Simulation summary

1. amorphous InGaZnO4 quenched at 270 K/ps, Ga atom (bonded to 4 O; 3.40 Å from the defect) at an O vacancy holding one H (charge +1; as H on metal; the missing O was bonded to 1 In and 3 Zn; nearest metals Zn at 1.9 Å, Zn at 2.3 Å, In at 2.6 Å, Zn at 2.9 Å and Ga at 3.2 Å): LAK on r²SCAN geometries (remark: such values missed their lab check; a learned potential made the glass; includes a lasting rearrangement of the glass) ⁷¹Ga quadrupolar coupling constant C_Q 32.0 MHz